Calculated properties

Task: estimate the r2SCAN meta-GGA result for interstitial-type O defect near the boundary of non-crystalline Al2O3 on non-crystalline InGa3Zn2O8 (5.4 Å into the amorphous Al2O3 from interface 1, bonded to 1 Al + 1 O at charge 0, bonded to 3 Al at charge -2) (remark: one site in one model; shallow levels aren't counted).
Answer: stable charge with the Fermi level at the VBM of amorphous InGa3Zn2O8 0.00 e and stable charge with the Fermi level at the CBM of amorphous InGa3Zn2O8 -2 e